Calculated properties

TM run on ordered LaZn0.5Hg0.5HfAs3 in Pm (remark: doubtful: it includes the strain energy of another functional's geometry) finished: ΔH_mix relative to LaZnHfAs3 (P21/m) and LaHgHfAs3 (P21/m) = 5.521 meV/atom